{"formula": "Y5GaS9", "sg": "P-1", "xc": "r²SCAN+rVV10", "hole effective mass mh* at 15° from the b* axis [mₑ]": 0.72, "hole effective mass at 15° from [101] [mₑ]": 2.4, "hole effective mass at 20° from [10−1] [mₑ]": 5.2}
{"formula": "Cu4AuAl", "sg": "C2/m, No. 12", "xc": "r2SCAN", "Cu 3d partial density of states at the Fermi level per eV per Cu atom": 0.099, "Au 5d partial density of states at the Fermi level per eV per Au atom": 0.087, "Al 3p partial density of states at the Fermi level per eV per Al atom": 0.45}
{"formula": "Sc2AgAu2", "sg": "P4/mbm, No. 127", "xc": "r2SCAN", "theoretical electronic band gap Eg with SOC included [eV]": 0.00}
{"formula": "PbAcO2Br", "sg": "I4mm, No. 107", "xc": "r²SCAN+rVV10 shifted to the HSE06 gap", "n(E ⊥ c) at 589 nm": 2.22, "refractive index at 589 nm for light polarized along c": 2.17}
{"formula": "LaNi4Zn8", "sg": "I4/mmm, No. 139", "xc": "r2SCAN", "number of electrons in occupied 5d states per La atom": 3.0, "occupied La 5d band center relative to the Fermi level [eV]": -2.67, "number of electrons in occupied 4f states per La atom": 0.2, "occupied La 4f band center relative to the Fermi level [eV]": -2.03, "number of electrons in occupied 3d states per Ni atom": 9.0, "occupied Ni 3d band center relative to the Fermi level [eV]": -1.76}
{"formula": "LaPt3Zn2", "sg": "P6/mmm, No. 191", "xc": "r2SCAN", "ratio of absorption cross-section to particle volume for a small sphere suspended in water at wavelengths of 400 to 700 nm [μm²/μm³]": 19, "ratio of absorption cross-section to particle volume for a small sphere suspended in water at wavelengths of 700 to 1350 nm [μm²/μm³]": 4.4}
{"formula": "Pb3O2(SO3)", "sg": "Cmc21", "xc": "HSE06", "theoretical smallest valence-to-conduction band separation at the same k-point [eV]": 3.69, "theoretical electronic band gap Eg with SOC included [eV]": 3.46, "theoretical direct gap Eg,dir with spin-orbit coupling included [eV]": 3.46}
{"formula": "MgV3O9", "sg": "C2/c, No. 15", "xc": "r2SCAN", "C46 [GPa]": 0.8}
{"formula": "ScNi3Ga2", "sg": "P6/mmm, No. 191", "xc": "r2SCAN", "Re εr at 633 nm wavelength": -3.2, "Im(ε) at 633 nm": 12}
{"formula": "Ag3AuIn8", "sg": "Pm-3m, No. 221", "xc": "r2SCAN", "Fermi-level DOS including spin-orbit effects [per eV per atom]": 0.33}
{"formula": "C5H9NO2", "sg": "P212121", "xc": "r²SCAN+rVV10 shifted to the HSE06 gap", "refractive index n (λ → ∞)": 1.61, "ion-clamped dielectric constant": 2.58, "n(589 nm)": 1.62, "optical birefringence (λ → ∞)": 0.068, "optical anisotropy Δn (589 nm)": 0.072, "Abbe value": 69}
{"formula": "KTlTaBr6", "sg": "P-31c", "xc": "r²SCAN+rVV10", "closest Ta–Br contact distance [angstrom]": 2.57, "closest K–Br contact distance [angstrom]": 3.25, "closest Tl–Br contact distance [angstrom]": 3.26}
{"formula": "Sc3TaFe8", "sg": "R3m, No. 160", "xc": "r2SCAN", "Fermi-level DOS including spin-orbit effects [per eV per atom]": 0.34, "SOC-corrected cohesive energy [eV per atom]": 4.86}
{"formula": "Ba4Sm4Zn3PtO15", "sg": "P63mc, No. 186", "xc": "HSE06", "remark": "4f levels left out", "theoretical VBM–CBM gap [eV]": 4.29}
{"formula": "Sc4Ni3", "sg": "C2/m", "xc": "r2SCAN", "average volume per atom [A^3/atom]": 18.3}
{"formula": "Ba3V4(PO4)6", "sg": "P21", "xc": "r²SCAN+U", "avg. Bader vol. (Ba) [Å^3]": 24.3, "avg. Bader vol. (V) [Å^3]": 7.9, "avg. Bader vol. (P) [Å^3]": 2.8, "avg. Bader vol. (O) [Å^3]": 14.7}
{"formula": "Mg8InGa2", "sg": "C2/m, No. 12", "xc": "r2SCAN", "unscreened free-carrier plasma energy ħω_p [eV]": 5.58, "minimum unscreened plasma energy over polarizations [eV]": 5.38, "lowest plasmon energy [eV]": 11.92, "−ε′/ε″ (633 nm)": 0.68, "solar absorptance at zero transmittance [%]": 24, "luminous transmittance T_lum for a 10 nm thin film [%]": 11}
{"formula": "Y3Os4Ge13", "sg": "Pm-3n, No. 223", "xc": "r2SCAN", "closest Os–Ge contact distance [angstrom]": 2.49, "NN Ge–Ge separation [angstrom]": 2.60, "closest Y–Os contact distance [angstrom]": 3.19}
{"formula": "Sc4ZrP5", "sg": "Immm, No. 71", "xc": "r2SCAN", "plasma frequency [eV]": 3.48, "square root of the mean-square Fermi velocity [×10⁵ m/s]": 6.79, "ρλ [×10⁻¹⁶ Ω m²]": 28.5, "minimum unscreened plasma frequency [eV]": 2.79, "plasma frequency along the direction where it is highest [eV]": 3.86, "ρλ product along the best axis [×10⁻¹⁶ Ω m²]": 24.2}
{"formula": "V3Se4S2", "sg": "P-6m2, No. 187", "xc": "r²SCAN+rVV10", "maximum sphere-projected spin moment [μB]": 1.01}
{"formula": "C16H13ClO3S", "sg": "P-1, No. 2", "xc": "r²SCAN+rVV10", "electron effective mass along the c axis [mₑ]": 4.0, "electron eff. mass (7° off the (100) normal) [mₑ]": 36}
{"formula": "Ag2Zn", "sg": "I4/mmm", "xc": "r2SCAN", "principal EFG component Vzz at the Ag site [×10²¹ V/m²]": 1.68, "EFG asymmetry parameter η at the Ag site": 0.00, "principal EFG component Vzz at the Zn site [×10²¹ V/m²]": -1.11, "EFG asymmetry parameter η at the Zn site": 0.00, "Zn quadrupolar coupling constant CQ (absolute value) [MHz]": 3.27, "max. NQR freq. (Zn) [MHz]": 0.980}
{"formula": "AgAuF3", "sg": "P21/c, No. 14", "xc": "r2SCAN", "principal EFG component Vzz at the Ag site [×10²¹ V/m²]": 6.69, "EFG asymmetry parameter η at the Ag site": 0.36}
{"formula": "AgHg2BS4", "sg": "Pmn21, No. 31", "xc": "HSE06", "theoretical VBM–CBM gap [eV]": 1.64}
{"formula": "Ca2YAu6", "sg": "C2/m, No. 12", "xc": "r2SCAN", "plasma frequency [eV]": 3.84, "square root of the mean-square Fermi velocity [×10⁵ m/s]": 5.88, "ρλ [×10⁻¹⁶ Ω m²]": 20.8, "minimum unscreened plasma frequency [eV]": 3.31, "plasma frequency along the direction where it is highest [eV]": 4.50, "ρλ product along the best axis [×10⁻¹⁶ Ω m²]": 15.2}
{"formula": "Cd2SbCl", "sg": "I-42d, No. 122", "xc": "r²SCAN+rVV10", "average volume per atom [A^3/atom]": 32.0}
{"formula": "MnSO3·3H2O", "sg": "P21/c, No. 14", "xc": "r²SCAN+U+rVV10", "G-modulus [GPa]": 20.6, "elastic modulus (E) [GPa]": 54.2, "Poisson coefficient": 0.32, "ρ [g/cm^3]": 2.51, "hydrostatic bulk modulus [GPa]": 48.5, "AU": 0.16, "lab value": "MnSO3(H2O)3 (Pnma): density 2.4 g/cm³ (single crystal)"}
{"formula": "Pd3BiAs", "sg": "Immm", "xc": "r2SCAN", "average volume per atom [A^3/atom]": 18.7}
{"formula": "NiRuPt2", "sg": "Pmmm, No. 47", "xc": "r2SCAN", "maximum sphere-projected spin moment [μB]": 1.04}
{"formula": "V3O7(OH)", "sg": "P21/m", "xc": "r²SCAN+rVV10", "conduction-band mass along the layers [mₑ]": 1.9, "me* (DOS) [mₑ]": 4.3, "conduction band effective density of states Nc at 300 K [cm^-3]": 2.2e+20, "E_CB2 − E_CB1 [eV]": 0.09, "hole effective mass mh* [mₑ]": 4.4, "effective mass of holes within the layers [mₑ]": 4.4}
{"formula": "C8H2Ag5N5O9", "sg": "P-1, No. 2", "xc": "r²SCAN+rVV10", "G-modulus [GPa]": 11.8, "elastic modulus (E) [GPa]": 32.2, "Poisson coefficient": 0.36, "ρ [g/cm^3]": 4.10, "hydrostatic bulk modulus [GPa]": 31.4, "AU": 5.8}
{"formula": "BaPt2Ge2", "sg": "C2/m", "xc": "r2SCAN", "L* (CIELAB colour)": 74, "CIELAB a*": -3, "CIELAB b*": 8, "C*": 9}